Calculated properties

Task: estimate the r²SCAN+rVV10 result for CeSnCl6 (P-31c).
Answer: E_form -1.86 eV atom⁻¹

Task: estimate the r²SCAN result for AuAsF6 (C2/c).
Answer: E_form -1.82 eV atom⁻¹